formula, space group, case, theory, remark, Fermi contact term for ⁶⁹Ga [MHz], ⁶⁹Ga anisotropic hyperfine parameter b (A∥ = a + 2b) [MHz]
hexagonal gallium(III) nitride, -, "Pb_Ga center, charge 0, spin 1/2, about C3v symmetry, nucleus: Ga with 4 N at 1.93 to 1.96 Å, 5.26 Å from the atom with the most spin, mean of 3 alike", HSE06, the isotropic part lacks core polarization, -16.2, 1.83
zinc-blende gallium(III) phosphide, -, "Cd_Ga-H_i pair, charge -1, spin 1/2, about C3v symmetry, nucleus: Ga with 4 P at 2.34 to 2.36 Å, 4.89 Å from the atom with the most spin, mean of 3 alike", r²SCAN on HSE06 geometries, this charge is never the stable one; the isotropic part lacks core polarization; in a test radical the isotropic part was over 25% off the all-electron value, 37.5, 1.07
beta-Ga2O3, C2/m, "Li on Ga's site next to interstitial H, charge 0, spin 1/2, on the Ga site with 4 O at a mean 1.84 Å, about C1 symmetry, nucleus: Ga with 4 O at 1.82 to 1.89 Å, 1.89 Å from the atom with the most spin", HSE06, the isotropic part lacks core polarization, -78.9, 1.33
zinc-blende gallium(III) arsenide, -, "Te_As-Va_Ga pair, charge -1, spin 1/2, about Cs symmetry, nucleus: Ga with 4 As at 2.44 to 2.49 Å, 5.95 Å from the atom with the most spin, mean of 2 alike", DD-PBE0 on HSE06 geometries, sensitive to the k-mesh; the isotropic part lacks core polarization, 26.5, 6.03